Calculated properties

compound; symmetry; theory; calculated minimum direct band gap [eV]
LaCrOS; P4/nmm; HSE06; 1.78